DFT results

S2 V3 in I4/mmm, sheet, 2-layer-thick film
functional: rev-vdW-DF2
density of states within about 0.2 eV of the Fermi level: 0.632 states/eV per atom

Si1 Ti1 Zr1 (001) surface in I4/mmm, slab thickness = 7.3 Å
functional: PET-OMAD-S (machine-learned potential)
surface energy: 1.53 J/m²

C1 N2 V1 Zr2 in P3m1, neutral N vacancy (next to 6 Zr), 24-atom cell, chemical potentials of the pure elements
functional: SevenNet-0 (machine-learned potential)
formation energy: 2.68 eV

Al8 La3 Sr1 in Cm, neutral La vacancy (next to 12 Al, 1 La and 3 Sr), 36-atom host supercell
functional: r2SCAN
mean outward shift of the defect site's first shell of neighbours: -0.007 Å
largest shift of a host atom: 0.287 Å

TiOBr in Pmmn, Cl substituting for Br, 1 in 8
functional: rVV10
substitution energy: -0.55 eV

ordered InTe<sub>0.5</sub>S<sub>0.5</sub> in Ima2
functional: HSE06
density: 5.391 g/cm³
mean distance to the nearest neighbour: 2.805 Å
lattice constant a: 6.858 Å
lattice constant b: 8.410 Å
lattice constant c: 8.317 Å
mean distance from Te to its 2 nearest neighbours: 2.816 Å

Ag7 Cu3 in P4/mmm
functional: EAM (force field)
volume: 15.5 Å³ per atom

Na1 O6 Pb2 Ru1 (001) surface in P2<sub>1</sub>/c, slab thickness = 12.1 Å
functional: HSE06
calculated band gap: 0.00 eV

Fe1 In1 Mn2 N1 in P4/mmm, neutral In vacancy, 30-atom cell, chemical potentials of the pure elements
functional: MACE-MPA-0 (machine-learned potential)
formation energy: 1.71 eV

θ-tantalum nitride in P-6m2
functional: optB86b-vdW
density of states within about 0.4 eV of the Fermi level: 0.057 states/eV per atom

ScRuPtSn in I-4m2
functional: PBEsol
volume: 16.5 Å³ per atom

Au1 Ba1 Sc1 (100) surface in P4/nmm, slab thickness = 12.0 Å
functional: AM05
remark: doubtful: it includes the strain energy of another functional's geometry
surface energy: 0.95 J/m²

Ba1 Cd2 Ge1 Li2 Si1 in C2/m
functional: PBEsol
density of states within about 0.4 eV of the Fermi level: 0.264 states/eV per atom
energy of mixing from Li2BaCd2Ge2 and Li2BaCd2Si2 in the R-3m structure: 0.441 meV/atom

Nb1 Pd2 in Immm, In replacing Nb, site fraction 1/9
functional: PBEsol
substitution energy: 0.61 eV

ordered Cd<sub>0.125</sub>Zn<sub>0.875</sub>S<sub>0.75</sub>Se<sub>0.25</sub> in P3m1, neutral S-on-Se antisite defect (site 2 of 2), 48-atom host supercell
functional: DD-r2SCANH
calculated widest gap near the Fermi level: 3.043 eV
calculated gap between filled and empty levels: 3.043 eV

Cs2AgNbS4 in Fddd, (010) surface, 17.6 Å film
functional: HSE06
calculated band gap: 2.62 eV